DFT results

According to MS2, ZrRbKCl<sub>4</sub>Br<sub>2</sub> (I-4, No. 82) (remark: doubtful: it includes the strain energy of another functional's geometry) has a Rb<sub>2</sub>ZrCl<sub>4</sub>Br<sub>2</sub>–K<sub>2</sub>ZrCl<sub>4</sub>Br<sub>2</sub> mixing energy (I4/m endmembers as reference) of 1.229 meV atom⁻¹.